Computed values

- monoclinic K4Mo2O6S2·3H2O [C2/c]: DFT (r2SCAN) magnetic moment per atom 0.00 μB/atom
- Cu2Nb8O21 [C2/m]: hybrid DFT (HSE06) magnetic moment per atom 0.00 μB/atom
- tetragonal Zn2Y11SrSe10 [P4/nmm]: DFT (r2SCAN) magnetic moment per atom 0.00 μB/atom
- cubic Ir2OsTi2Ge2 [F-43m]: DFT (r2SCAN) magnetic moment per atom 0.00 μB/atom
- monoclinic lanthanum ultraphosphate (LaP5O14) [P21/c]: DFT (r2SCAN) magnetic moment per atom 0.00 μB/atom
- KSr3Ir2Ta2O12 [P42/n]: DFT (PBEsol) magnetic moment per atom 0.00 μB/atom
- monoclinic TaTi2O2N [C2/m]: DFT (r2SCAN) magnetic moment per atom 0.00 μB/atom
- orthorhombic potassium triniobate (KNb3O8) [Cmmm]: DFT (r2SCAN) magnetic moment per atom 0.00 μB/atom
- rhombohedral MoY3O6 [R-3]: r2SCAN+U magnetic moment per atom 0.00 μB/atom
- NiTh2N3 [Immm]: r2SCAN+rVV10 magnetic moment per atom 0.00 μB/atom
- rhombohedral VCd28Li3Se32 [R3m]: r2SCAN+rVV10 magnetic moment per atom 0.00 μB/atom
- rhombohedral Re3TaZr2 [R-3m]: DFT (r2SCAN) magnetic moment per atom 0.00 μB/atom
- trigonal Cu2MnBa2 [P3m1]: r2SCAN+rVV10 (remark: the magnetic order is undecided) magnetic moment per atom 0.85 μB/atom
- rhombohedral PdTiTa2P6O24 [R3]: r2SCANh magnetic moment per atom 0.00 μB/atom
- BaAu2Sn2 [P4/nmm]: DFT (r2SCAN) magnetic moment per atom 0.00 μB/atom
- tetragonal LaBaH3O [P4/nmm]: r2SCAN+rVV10 magnetic moment per atom 0.00 μB/atom